DFT results

Compound; Symmetry; System; Functional; Cell volume per atom [Å³ per atom]
Hg2Zn3Te5; I-4m2; -3% biaxial strain parallel to (001); SevenNet-l3i5 (machine-learned potential); 31.6